{"formula": "(101̄0) hexagonal MnCoGe surface", "sg": "P6₃/mmc, no. 194", "case": "thickness t = 13.9 Å", "xc": "r2SCAN meta-GGA", "density of states within about 0.2 eV of the Fermi level [states/eV per atom]": 0.471, "spin polarisation near the Fermi level [%]": 7.15, "largest spin moment on one atom [μB]": 3.728}
{"formula": "1T-hafnium(IV) telluride", "case": "2D slab, 2L", "xc": "r2SCAN+D3(BJ)", "density of states within about 0.2 eV of the Fermi level [states/eV per atom]": 0.168}
{"formula": "(100) tetragonal CaY₂O₂ surface", "sg": "I4/mmm, no. 139", "case": "thickness t = 5.8 Å", "xc": "DFT (PBEsol)", "remark": "doubtful", "density of states within about 0.2 eV of the Fermi level [states/eV per atom]": 0.554}
{"formula": "Mo3Ru2Ni", "sg": "P-6m2", "case": "(11-20) surface, 6.8 Å film", "xc": "DFT-LDA", "density of states within about 0.2 eV of the Fermi level [states/eV per atom]": 1.067}
{"formula": "(112̄0) trigonal Ir₂RhCo₃ surface", "sg": "P3m1, no. 156", "case": "thickness t = 5.3 Å", "xc": "DFT (PBEsol)", "density of states within about 0.2 eV of the Fermi level [states/eV per atom]": 1.377, "spin polarisation near the Fermi level [%]": -22.41, "largest spin moment on one atom [μB]": 1.930}
{"formula": "tetragonal CaPdPtGe₂", "sg": "I4̄m2, no. 119", "xc": "optB88-vdW", "density of states within about 0.2 eV of the Fermi level [states/eV per atom]": 0.517}
{"formula": "(100) tetragonal TaZn₈ surface", "sg": "I4/mmm, no. 139", "case": "thickness t = 16.3 Å", "xc": "r2SCAN meta-GGA", "density of states within about 0.2 eV of the Fermi level [states/eV per atom]": 0.350}
{"formula": "MgZrSn", "case": "(001)-cut slab, thickness t ≈ 8 Å (ordered-cell indices)", "xc": "HSE06 hybrid DFT", "density of states within about 0.2 eV of the Fermi level [states/eV per atom]": 0.528}
{"formula": "trigonal Co₂PtTe₆", "sg": "P3̄1m, no. 162", "xc": "HSE06 hybrid DFT", "density of states within about 0.2 eV of the Fermi level [states/eV per atom]": 0.326}
{"formula": "Sc2AsSb", "sg": "P4/mmm", "xc": "DFT (PBEsol)", "density of states within about 0.2 eV of the Fermi level [states/eV per atom]": 0.148, "shear modulus (Hill average) [GPa]": 46.24, "Young's modulus (Hill average) [GPa]": 116.5, "elastic constant C11 [GPa]": 138.7, "elastic constant C12 [GPa]": 75.28, "elastic constant C13 [GPa]": 27.45}
{"formula": "Ba2Ag", "case": "(100) film, about 12 Å thick, with Cd for the outermost Ag", "xc": "DFT (PBEsol)", "density of states within about 0.2 eV of the Fermi level [states/eV per atom]": 1.135}
{"formula": "CoPt5", "sg": "P-62m", "xc": "r2SCAN meta-GGA", "remark": "doubtful", "density of states within about 0.2 eV of the Fermi level [states/eV per atom]": 1.055, "spin polarisation near the Fermi level [%]": -53.89}
{"formula": "(110) cubic NbFe₂In surface", "sg": "Fm3̄m, no. 225", "case": "thickness t = 4.3 Å", "xc": "DFT-LDA", "density of states within about 0.2 eV of the Fermi level [states/eV per atom]": 1.455, "spin polarisation near the Fermi level [%]": -21.30, "largest spin moment on one atom [μB]": 1.864}
{"formula": "monoclinic CoCu₂", "sg": "P2/m, no. 10", "xc": "optB88-vdW", "density of states within about 0.2 eV of the Fermi level [states/eV per atom]": 0.828, "spin polarisation near the Fermi level [%]": -60.88, "largest spin moment on one atom [μB]": 1.552}
{"formula": "(100) tetragonal SrPdZnGa₂ surface", "sg": "I4̄m2, no. 119", "case": "thickness t = 8.7 Å", "xc": "DFT (PBEsol)", "remark": "doubtful", "density of states within about 0.2 eV of the Fermi level [states/eV per atom]": 0.560}
{"formula": "(100) tetragonal ScMnRuSi₂ surface", "sg": "I4̄m2, no. 119", "case": "thickness t = 7.7 Å", "xc": "r2SCAN meta-GGA", "density of states within about 0.2 eV of the Fermi level [states/eV per atom]": 0.485, "spin polarisation near the Fermi level [%]": 8.50, "largest spin moment on one atom [μB]": 3.672}